Computed values

Calculations on a (010) slab of As1 Cd1 Ge1 P1 (No. 9) (12.4 Å film) with GLLB-SC yield a calculated minimum direct band gap of 1.732 eV.